First-principles data

At the hybrid DFT (HSE06) level, Li4CuCl5 (C2/m) shows a computed smallest direct gap of 5.47 eV. According to r2SCANh, Lu2ZnHfO6 (Ibca) has a computed smallest direct gap of 4.67 eV, a computed Eg (with SOC) of 4.58 eV, a mass per unit volume of 8.91 g/cm^3 and a formation energy with respect to competing phases of 92 meV/atom.